{"compound": "bond scission of adsorbed N2H4 that gives NH2NH* and H* on ruthenium (10-11)", "method": "harmonic transition-state theory on rev-vdW-DF2", "remark": "this method missed its lab check on barriers", "log₁₀ of the forward rate constant kf (s⁻¹) at 200 °C": 7.2, "log₁₀ of the forward rate constant kf (s⁻¹) at 300 °C": 8.2, "log₁₀ of the forward rate constant kf (s⁻¹) at 400 °C": 8.9, "log10(k_rev/s⁻¹) at 300 °C, per site at unit coverages": -0.3, "log10 γ at 300 °C, γ = reaction probability per gas-surface collision": 0.0}
{"compound": "Mo(CH3)I3* → MoI3* + CH3* on Mo(110)", "method": "harmonic transition-state theory on r²SCAN+rVV10//rev-vdW-DF2", "remark": "the same calculation in rev-vdW-DF2 missed its lab check on barriers; DFT didn't follow the whole path; the saddle is mainly another motion than the bond's breaking; further bonds break past the saddle", "log₁₀ of the forward rate constant kf (s⁻¹) at 200 °C": 6.1, "log₁₀ of the forward rate constant kf (s⁻¹) at 300 °C": 7.2, "log₁₀ of the forward rate constant kf (s⁻¹) at 400 °C": 7.9}